{"formula": "the reaction HCOOH* → CHOH* + O* on Mo(321) precovered with 1.2 C6H6 per nm²", "case": "1.67 nm² cell", "xc": "r²SCAN+rVV10//rev-vdW-DF2", "remark": "the same calculation in rev-vdW-DF2 missed its lab check on clean surfaces' barriers; any barrier to entering the layer is left out", "saddle-point energy with respect to the gaseous reactant [eV]": -1.57}
{"formula": "the reaction CH3OH* → CH2OH* + H* on Ru(10-15) precovered with 1.8 (EtCp) per nm²", "case": "1.69 nm² cell", "xc": "rev-vdW-DF2", "remark": "this method missed its lab check on clean surfaces' barriers; any barrier to entering the layer is left out", "saddle-point energy with respect to the gaseous reactant [eV]": -0.19}